First-principles data

Formula & Space group & Method & Volume [Å³ per atom] \\
\hline
LiAgTaNbO6 & R3 & r2SCAN & 12 \\